Simulation summary

* amorphous indium gallium zinc oxide with an atomic ratio of In:Ga:Zn = 2:3:1, Ga atom (bonded to 4 O; 3.99 Å from the defect) at interstitial H (charge +1; as a hydroxyl; nearest metals Ga at 2.6 Å, In at 2.7 Å, In at 2.7 Å, Zn at 3.2 Å and Ga at 3.2 Å): HSE06 on r²SCAN geometries (remark: such values missed their lab check; a learned potential made the glass; includes a lasting rearrangement of the glass) quadrupole coupling C_Q of ⁷¹Ga -12.2 MHz
* non-crystalline Ga2O3, Ga atom (bonded to 5 O; 3.97 Å from the defect) at interstitial H (charge -1; as H on metal; nearest metals Ga at 1.5 Å, Ga at 2.6 Å, Ga at 3.4 Å, Ga at 3.4 Å and Ga at 3.5 Å): r²SCAN (remark: such values missed their lab check; a learned potential made the glass; usually not the lowest form at this charge; the sign means little, as η is near 1) quadrupole coupling C_Q of ⁷¹Ga 6.6 MHz, field-gradient asymmetry η 0.98
* amorphous gallium-zinc oxide (2:1 Ga:Zn), Ga atom (bonded to 5 O; to 4 O without the defect; 3.39 Å from the defect) at an O vacancy (charge +2; the missing O was bonded to 2 Ga and 1 Zn; nearest metals Zn at 2.2 Å, Ga at 2.9 Å, Ga at 3.4 Å, Ga at 3.4 Å and Zn at 3.4 Å): r²SCAN (remark: such values missed their lab check; a learned potential made the glass; includes a lasting rearrangement of the glass) quadrupole coupling C_Q of ⁷¹Ga 28.0 MHz, field-gradient asymmetry η 0.67
* amorphous indium gallium zinc oxide with an atomic ratio of In:Ga:Zn = 1:2:1, Ga atom (bonded to 4 O; 3.27 Å from the defect) at interstitial H (charge -1; as a hydroxyl; nearest metals Ga at 2.4 Å, Ga at 2.5 Å, In at 3.1 Å, Ga at 3.3 Å and Ga at 3.3 Å): LAK on r²SCAN geometries (remark: such values missed their lab check; a learned potential made the glass; metals trap two of the electrons, and in HSE06 such forms are almost never as stable as charge +1; includes a lasting rearrangement of the glass) quadrupole coupling C_Q of ⁷¹Ga 19.3 MHz
* amorphous gallium-zinc oxide (5:1 Ga:Zn), Ga atom (bonded to 4 O at 1.81 to 1.88 Å) (the 2nd highest in coupling of 3 such), defect-free quenched configuration #5: HSE06 on r²SCAN geometries (remark: such values missed their lab check; a learned potential made the glass) quadrupole coupling C_Q of ⁷¹Ga 17.4 MHz
* amorphous indium gallium zinc oxide with an atomic ratio of In:Ga:Zn = 10:1:1, Ga atom (bonded to 4 O; to 5 O without the defect; 3.91 Å from the defect) at an O vacancy (charge +2; the missing O was bonded to 3 In and 1 Ga; nearest metals Ga at 2.2 Å, In at 2.3 Å, In at 2.8 Å and Ga at 3.9 Å): HSE06 on r²SCAN geometries (remark: such values missed their lab check; a learned potential made the glass; includes a lasting rearrangement of the glass) quadrupole coupling C_Q of ⁷¹Ga -21.7 MHz
* amorphous indium gallium zinc oxide with an atomic ratio of In:Ga:Zn = 1:3:2, Ga atom (bonded to 4 O; 2.64 Å from the defect) at an O vacancy (charge +2; the missing O was bonded to 2 Ga and 1 Zn; nearest metals Ga at 1.9 Å, Zn at 2.1 Å, Ga at 2.6 Å, Ga at 3.2 Å and Zn at 3.3 Å): HSE06 on r²SCAN geometries (remark: such values missed their lab check; a learned potential made the glass) quadrupole coupling C_Q of ⁷¹Ga -15.4 MHz
* amorphous indium gallium zinc oxide with an atomic ratio of In:Ga:Zn = 2:1:3, Ga atom (bonded to 4 O; 3.08 Å from the defect) at an O vacancy holding one H (charge -1; as H on metal; the missing O was bonded to 2 In and 1 Ga; nearest metals Ga at 2.0 Å, In at 2.4 Å, In at 2.4 Å, Zn at 3.1 Å and Ga at 3.1 Å): HSE06 on r²SCAN geometries (remark: such values missed their lab check; a learned potential made the glass; it may ionize in a larger cell; metals trap two of the electrons, and in HSE06 such forms are almost never as stable as charge +1; includes a lasting rearrangement of the glass) quadrupole coupling C_Q of ⁷¹Ga 15.6 MHz
* amorphous indium gallium zinc oxide with an atomic ratio of In:Ga:Zn = 3:1:1, Ga atom (bonded to 4 O at 1.83 to 1.99 Å), defect-free quenched configuration #7: r²SCAN (remark: such values missed their lab check; a learned potential made the glass) quadrupole coupling C_Q of ⁷¹Ga 20.5 MHz, field-gradient asymmetry η 0.34
* amorphous indium gallium zinc oxide with an atomic ratio of In:Ga:Zn = 3:2:1, Ga atom (neighbours O at 1.88, 1.91, 1.91 and 2.00 Å; H at 1.69 Å; nearest metal Zn at 2.91 Å; 1.69 Å from the defect) at interstitial H (charge -1; as H on metal; nearest metals Ga at 1.7 Å, In at 2.1 Å, In at 2.1 Å, In at 2.9 Å and Ga at 3.2 Å): LAK on r²SCAN geometries (remark: such values missed their lab check; a learned potential made the glass; usually not the lowest form at this charge) quadrupole coupling C_Q of ⁷¹Ga -16.9 MHz, field-gradient asymmetry η 0.39
* amorphous In-Ga-Zn oxide (In:Ga:Zn = 1:4:1), Ga atom (bonded to 4 O; 2.97 Å from the defect) at interstitial H (charge -1; as a hydroxyl; nearest metals Ga at 2.5 Å, Zn at 2.7 Å, In at 2.7 Å, Ga at 3.0 Å and In at 3.0 Å): r²SCAN (remark: such values missed their lab check; a learned potential made the glass; it may ionize in a larger cell; metals trap two of the electrons, and in HSE06 such forms are almost never as stable as charge +1; includes a lasting rearrangement of the glass) quadrupole coupling C_Q of ⁷¹Ga 13.8 MHz, field-gradient asymmetry η 0.52
* amorphous In-Ga oxide (In:Ga = 1:5), Ga atom (bonded to 5 O; 3.56 Å from the defect) at an O vacancy (charge +2; the missing O was bonded to 3 Ga; nearest metals Ga at 1.6 Å, Ga at 2.4 Å, Ga at 3.1 Å, In at 3.3 Å and Ga at 3.6 Å): HSE06 on r²SCAN geometries (remark: such values missed their lab check; a learned potential made the glass; includes a lasting rearrangement of the glass) quadrupole coupling C_Q of ⁷¹Ga -13.5 MHz
* amorphous indium-gallium oxide (1:2 In:Ga), Ga atom (bonded to 4 O; to 5 O without the defect; 2.61 Å from the defect) at interstitial H (charge -1; as a hydroxyl; nearest metals Ga at 2.4 Å, Ga at 2.5 Å, Ga at 2.6 Å, Ga at 2.6 Å and In at 2.8 Å): r²SCAN (remark: such values missed their lab check; a learned potential made the glass; metals trap two of the electrons, and in HSE06 such forms are almost never as stable as charge +1; includes a lasting rearrangement of the glass) quadrupole coupling C_Q of ⁷¹Ga -13.5 MHz, field-gradient asymmetry η 0.47
* amorphous gallium-zinc oxide (1:2 Ga:Zn), Ga atom (bonded to 4 O; 3.33 Å from the defect) at an O vacancy (charge +2; the missing O was bonded to 1 Ga and 2 Zn; nearest metals Zn at 1.7 Å, Ga at 2.6 Å, Zn at 3.1 Å, Zn at 3.2 Å and Ga at 3.3 Å): HSE06 on r²SCAN geometries (remark: such values missed their lab check; a learned potential made the glass) quadrupole coupling C_Q of ⁷¹Ga 19.1 MHz
* low-density amorphous structure of InGaZnO4 at 5.24 grams per cubic centimetre, Ga atom (bonded to 4 O; 3.69 Å from the defect) at interstitial H (charge +1; as a hydroxyl; nearest metals Zn at 2.5 Å, Zn at 2.6 Å, Ga at 3.3 Å, Zn at 3.4 Å and In at 3.4 Å): HSE06 on r²SCAN geometries (remark: such values missed their lab check; a learned potential made the glass; includes a lasting rearrangement of the glass) quadrupole coupling C_Q of ⁷¹Ga -31.6 MHz
* amorphous indium gallium zinc oxide with an atomic ratio of In:Ga:Zn = 2:1:2, Ga atom (bonded to 4 O; 2.72 Å from the defect) at interstitial H (charge -1; as a hydroxyl; nearest metals In at 2.6 Å, In at 2.7 Å, Ga at 2.7 Å, In at 2.8 Å and In at 3.0 Å): LAK on r²SCAN geometries (remark: such values missed their lab check; a learned potential made the glass; it may ionize in a larger cell; metals trap two of the electrons, and in HSE06 such forms are almost never as stable as charge +1; includes a lasting rearrangement of the glass) quadrupole coupling C_Q of ⁷¹Ga 32.7 MHz